Simulation summary

bare TiN film surface, (100) orientation, reaction ZrCl4 → ZrCl3* + Cl* (dissociative adsorption), 1.16 nm² cell; transition-state theory on RPBE//r²SCAN+rVV10 (remark: r2SCAN+rVV10 missed its lab check on barriers; its electronic state is in doubt); base-10 logarithm of the rate constant (s⁻¹) at 100 °C, with the adsorbed state as the initial state -4.6; base-10 logarithm of the rate constant (s⁻¹) at 200 °C, with the adsorbed state as the initial state -0.9; base-10 logarithm of the rate constant (s⁻¹) at 300 °C, with the adsorbed state as the initial state 1.6; base-10 logarithm of the rate constant (s⁻¹) at 400 °C, with the adsorbed state as the initial state 3.4